Q: What does RPBE on r2SCAN+rVV10 geometries give for a metal-ferroelectric-metal stack of (001)-oriented P4mm PbTiO3 and Pt(001) electrodes at zero bias (17 cation planes thick, ending in PbO, fcc Pt strained to fit the film, abrupt single-domain model) (remark: the same calculation in r2SCAN+rVV10 missed its lab check; includes any change in the interface's bonding)?
A: The n-type Schottky barrier for P away from the electrode relative to P toward it is 0.40 eV.

Q: What does transition-state theory on r2SCAN+rVV10 give for the reaction [C6H5N]H* + MoCp2H2 → [C6H5N]MoH(C5H5)2* + H2 (MoCp2H2 = bis(cyclopentadienyl)dihydridomolybdenum) at a full inhibitor layer of aniline (bound by aniline → C6H6N* + ½ H2; 2.6 per nm²) on bare Mo(110) slab (surface cell area 1.54 nm², p = 10 Pa) (remark: not checked against measurements; from a constrained structure, not a true saddle; with estimated vibrations)?
A: The log₁₀ of the Arrhenius prefactor for the surface reaction starting from the adsorbed state, in s⁻¹, at 250 °C is 11.6 and the log10 of the rate constant from the adsorbed state in s⁻¹ at 250 °C is -19.5.

Q: What does DFT (PBEsol) give for RuSc3C4 (space group Immm) (r²SCAN geometry, a < b < c setting) (remark: the lattice has imaginary phonons at 295 K in one or more functionals)?
A: The ⟨vF⟩ is 3.63 ×10⁵ m/s.

Q: What does r2SCAN-D4//ωB97X-D3(BJ) give for gaseous AlMe2(PH3) (name: dimethyl(phosphine)aluminium) (remark: not checked against measurements)?
A: The ionisation energy (vertical) is 6.15 eV, the AIE is 5.40 eV, the electron affinity at the fixed neutral geometry is 0.15 eV, the adiabatic electron affinity is 0.51 eV and the vertical detachment energy of the anion is 0.79 eV.

Q: What does DFT (PBEsol) give for phosphorus substituting for gallium (P_Ga) in IGZO (ZnInGaO4) (space group R3m) (ordered model, q = +2) (remark: its small supercell probably lowers the symmetry)?
A: The on-site force constant of P along the softest direction is 18.3 eV/Å², the on-site IFC of P (intermediate axis) is 47.7 eV/Å² and the on-site force constant of P along the stiffest direction is 47.9 eV/Å².

Task: estimate the PBE0-D3(BJ)//ωB97X-D3(BJ) result for vapor-phase H2O addition to MoOCl4 producing Mo(OH)2Cl4 (remark: not checked against measurements).
Answer: ΔrH(298 K) 50.9 kJ mol⁻¹

Q: What does r2SCAN+rVV10 with PBEsol's Born charges and ε∞ give for perovskite SrHfO3 with 1 Mg for Hf and 2 Ta for Hf in 8 formula units (lowest arrangement found, stress-free, space group P-1, pseudocubic axes a ≤ b ≤ c, single domain at 0 K and fixed strain) (remark: this method missed its lab check)?
A: The Tr(ε_static)/3 is 31.2, the a-axis static dielectric constant is 31.9, the static εr along b is 31.5 and the εc(0) is 30.1.

Q: What does harmonic transition-state theory on optB88-vdW//rev-vdW-DF2 give for iodine transfer from adsorbed SiI2OCH(CH2N(CH3)2)(CH3) to the Ni-terminated δ-Ni2Si(100) surface (b < a < c cell) leaving adsorbed SiIOCH(CH2N(CH3)2)(CH3) (remark: the same calculation in rev-vdW-DF2 missed its lab check on barriers)?
A: The log₁₀ of the forward rate constant kf (s⁻¹) at 200 °C is 11.0, the log₁₀ of the forward rate constant kf (s⁻¹) at 300 °C is 11.3, the log₁₀ of the forward rate constant kf (s⁻¹) at 400 °C is 11.4 and the log10 kb (s⁻¹ per site, unit coverages) at 300 °C is 7.3.

Task: estimate the rev-vdW-DF2 result for the reaction SiO* → O* + Si* on Si-terminated hexagonal MoSi2(10-11).
Answer: TS O···Si distance (bond cleavage) 2.59 Å, ν_imag of the transition state (magnitude, slab frozen) 133 1/cm, q_ads(TS), net Bader charge -1.16 e and E_ZPE(TS) − E_ZPE(IS) -0.01 eV

Task: estimate the RPBE on r2SCAN+rVV10 geometries result for one Cr atom on free-standing monolayer 1T-PtSe2 with two Se vacancies, one in each face and as close as they can be (remark: not checked against measurements; may not be converged; a trap on the path costs more to leave; leaving the opening costs more).
Answer: penetration barrier through the sheet from the landing site 0.32 eV

Task: estimate the TASK on r2SCAN geometries result for In2O3 (Ia-3) at a substitutional F doping level of 1.9×10²¹/cm³ (4.17% of O positions) (neutral dopants on a regular lattice, r2SCAN cell of the dopant-free crystal, SOC off) (remark: the same calculation in HSE06 missed its lab check).
Answer: calculated change in Eg on adding as many electrons to the undoped host in jellium -0.098 eV, blue shift of the absorption edge of the undoped host at the same electron concentration in jellium 1.543 eV, optical effective mass m*_opt of the dopant-free host with as many extra electrons and a uniform neutralizing background 0.458 m0 and unscreened ħω_p (undoped host, same electron count, jellium background) 2.40 eV

Q: What does r2SCAN meta-GGA give for (111) cleavage through a layer of substitutional V on Al sites in aluminium (Al) (space group Fm-3m) (Γ_V = 3.63 nm⁻² (1 per 4 primitive 2D cells), cell charge q = 0, cleaved between atomic planes spaced by 2.30 Å)?
A: The maximum atomic moment m_max at a rigid cleavage opening of 0.25 Å is 1.64 μB, the maximum atomic moment m_max at a rigid cleavage opening of 0.45 Å is 1.71 μB, the maximum atomic moment m_max at a rigid cleavage opening of 0.51 Å is 1.73 μB, the maximum atomic moment m_max at a rigid cleavage opening of 0.65 Å is 1.77 μB, the maximum atomic moment m_max at a rigid cleavage opening of 0.9 Å is 1.82 μB and the maximum atomic moment m_max at a rigid cleavage opening of 1.4 Å is 1.88 μB.

Task: estimate the HSE06 on r2SCAN geometries result for an O atom (bonded to 3 In; 2.91 Å from the defect) at an O vacancy (charge +2; the missing O was bonded to 4 In; nearest metals In at 2.2 Å, In at 2.4 Å, In at 2.4 Å, In at 2.7 Å and In at 4.0 Å) in In2O3 with an amorphous structure (remark: such values missed their lab check; a learned potential made the glass).
Answer: ¹⁷O quadrupolar coupling constant C_Q 6.64 MHz

Task: estimate the r2SCAN with HSE06 band edges result for hydrogen in an interstitial position (H_i) in zinc blende aluminium arsenide (at the chemical-potential limit giving the lowest formation energy, Δμ(H) = -0.71 eV (elemental reference)) (remark: not checked against measurements).
Answer: defect formation energy of the +1 charge state for EF at the valence band edge 1.13 eV, defect formation energy of the -1 charge state for EF at the valence band edge 3.19 eV and ΔHf (EF = E_VBM + Eg/2) 2.15 eV

Task: estimate the ωB97M-V//r2SCAN+rVV10 result for the reaction AsH3(g) + H* → AsH2* + H2(g) (exchange with a surface group; the two bonds swap partners) at a surface Si atom on Si(001)-2x1:H (A = 2.36 nm² per surface cell) (remark: not checked against measurements).
Answer: surface reaction barrier from the adsorbed reactant, E_act 2.47 eV, relative energy of the transition state (zero = separated reactants) 2.19 eV, reverse reaction barrier relative to the adsorbed product state 2.58 eV and max(Ej − Ei) over all states i and later states j of the reaction path, including the desorbed state 2.47 eV

Q: What does B2GP-PLYP-D3(BJ)//ωB97X-D3(BJ) give for the gas-phase reaction e + HfCl2(NH3) → NH3⁺ + HfCl2 + 2e (remark: not checked against measurements; spin-contaminated)?
A: The thermochemical threshold Eth(0 K) is 10.88 eV.